Calculated properties

At the r2SCAN level, Ta5VPt2 [P-4m2] (spins antiparallel between neighbouring (001) planes) shows a net magnetic moment μ of 0.00 μB per atom.